Simulation summary

Crystal & Symmetry & System & Functional & Volume [Å³/atom] \\
\hline
orthorhombic Nb3HfO8 & Pmmm, no. 47 & uniaxial strain ε = -2% along [100] & DFT-r2SCAN & 12 \\
ThRhP & F-43m & - & DFT-PBEsol & 21 \\
tetragonal Mg2Au5P2 & P4/mmm, no. 123 & - & DFT-r2SCAN & 18 \\
orthorhombic Nb4Ru4CN3 & Pmm2, no. 25 & - & r²SCAN+rVV10 & 12 \\
In3Al4AsBi6 & R3m & - & PET-OMAD-S (machine-learned potential) & 33 \\
rhombohedral Au2AlGaO4 & R-3m, no. 166 & - & r²SCAN+D3(BJ)-ATM & 12 \\
tetragonal Ta2FeSi2 & P4/mbm, no. 127 & under 8 GPa & DFT-PBEsol & 14 \\
Sr2PbB3P3O15 & C2 & +3% uniaxial strain along [100] & DFT-r2SCAN & 12 \\